Computed values

1. ordered Hf0.5Zr0.5Cr2 (space group F222, No. 22): r²SCAN principal EFG component Vzz at the Hf site 4.46 ×10²¹ V/m², EFG asymmetry parameter η at the Hf site 0.74, magnitude of the Hf quadrupole coupling constant 364 MHz, Hf NQR frequency ν_NQR (highest line) 73.4 MHz, principal EFG component Vzz at the Zr site 2.83 ×10²¹ V/m², EFG asymmetry parameter η at the Zr site 0.34